Calculated properties

According to r2SCAN+rVV10, Tl2TcI2Br4 in C2/m, #12 has an unsigned on-site spin magnetic moment (Tc, w/ SOC) of 2.14 μ_B.

At the r2SCAN+U level, Sr2NpPuO6 in P2_1/c, #14 shows an unsigned on-site spin magnetic moment (Np, w/ SOC) of 2.47 μ_B, an unsigned on-site spin magnetic moment (Pu, w/ SOC) of 3.42 μ_B and a total spin magnetic moment with spin-orbit coupling of 6.72 μB per formula unit.

According to DFT-r2SCAN, Sr2Pt3O9 in I23, #197 has an unsigned on-site spin magnetic moment (Pt, w/ SOC) of 0.21 μ_B and a total spin magnetic moment with spin-orbit coupling of 1.68 μB per formula unit.

At the DFT-r2SCAN level, WMn2Ni9 in P4/mmm, #123 shows an unsigned on-site spin magnetic moment (Mn, w/ SOC) of 3.67 μ_B.

According to DFT-r2SCAN, YTaFe in P4/nmm, #129 has an unsigned on-site spin magnetic moment (Fe, w/ SOC) of 1.46 μ_B.

At the r2SCAN+rVV10 level, Tl2LaCeS4 in P2/m, #10 shows an unsigned on-site spin magnetic moment (Ce, w/ SOC) of 0.98 μ_B and a total spin magnetic moment with spin-orbit coupling of 0.99 μB per formula unit.

According to DFT-r2SCAN, Mg3TiAu12 in P4/mmm, #123 has an unsigned on-site spin magnetic moment (Ti, w/ SOC) of 1.22 μ_B.

At the DFT-r2SCAN level, K4PuF10 in I4/m, #87 shows an unsigned on-site spin magnetic moment (Pu, w/ SOC) of 2.39 μ_B and a total spin magnetic moment with spin-orbit coupling of 0.70 μB per formula unit.

According to r2SCAN+U, CeAl2AmO6 in Imm2, #44 has an unsigned on-site spin magnetic moment (Ce, w/ SOC) of 0.89 μ_B, an unsigned on-site spin magnetic moment (Am, w/ SOC) of 5.39 μ_B and a total spin magnetic moment with spin-orbit coupling of 6.84 μB per formula unit.

At the DFT-r2SCAN level, Zr2RhAu in P4/mmm shows an unsigned on-site spin magnetic moment (Zr, w/ SOC) of 0.18 μ_B.

According to DFT-r2SCAN, LiCuUS3 in Cmcm has an unsigned on-site spin magnetic moment (U, w/ SOC) of 1.82 μ_B and a total spin magnetic moment with spin-orbit coupling of 1.89 μB per formula unit.

According to DFT-r2SCAN, Hf5MnSn2 in I4/mcm, #140 has an unsigned on-site spin magnetic moment (Mn, w/ SOC) of 2.44 μ_B and a total spin magnetic moment with spin-orbit coupling of 0.54 μB per formula unit.

According to DFT-r2SCAN, Ni2IrPd in Pmmm, #47 has an unsigned on-site spin magnetic moment (Ni, w/ SOC) of 0.68 μ_B.

At the r2SCAN+U level, Ag2PbFeF8 in P2/m, #10 shows an unsigned on-site spin magnetic moment (Ag, w/ SOC) of 0.31 μ_B, an unsigned on-site spin magnetic moment (Fe, w/ SOC) of 4.07 μ_B and a total spin magnetic moment with spin-orbit coupling of 4.02 μB per formula unit.

At the r2SCAN+rVV10 level, Na3AmBi2 in P-3m1, #164 shows an unsigned on-site spin magnetic moment (Am, w/ SOC) of 6.37 μ_B.

At the r2SCAN+U level, Fr2RbVF6 in R-3m, #166 shows an unsigned on-site spin magnetic moment (V, w/ SOC) of 1.55 μ_B and a total spin magnetic moment with spin-orbit coupling of 2.00 μB per formula unit.

At the DFT-r2SCAN level, Rb2AuF6 in C2/m shows an unsigned on-site spin magnetic moment (Au, w/ SOC) of 0.39 μ_B.

At the r2SCAN+rVV10 level, Pa2PBr2 in C2/m, #12 shows an unsigned on-site spin magnetic moment (Pa, w/ SOC) of 0.53 μ_B.

At the r2SCAN+U level, CuNiPtO4 in Imma, #74 shows an unsigned on-site spin magnetic moment (Cu, w/ SOC) of 0.59 μ_B and an unsigned on-site spin magnetic moment (Ni, w/ SOC) of 1.63 μ_B.

According to DFT-r2SCAN, KOsO4 in I4_1/a, #88 has an unsigned on-site spin magnetic moment (Os, w/ SOC) of 0.29 μ_B.

At the DFT-r2SCAN level, NiIrB in Fdd2, #43 shows an unsigned on-site spin magnetic moment (Ni, w/ SOC) of 0.30 μ_B and a total spin magnetic moment with spin-orbit coupling of 0.30 μB per formula unit.

According to r2SCAN+rVV10, TlPaCl5 in C2/c has an unsigned on-site spin magnetic moment (Pa, w/ SOC) of 0.84 μ_B.

At the r2SCAN+U level, FrMgCoF6 in Imma shows an unsigned on-site spin magnetic moment (Co, w/ SOC) of 3.15 μ_B.

According to r2SCAN+rVV10, KUH2Cl8 in P-1, #2 has an unsigned on-site spin magnetic moment (U, w/ SOC) of 0.99 μ_B and a total spin magnetic moment with spin-orbit coupling of 0.93 μB per formula unit.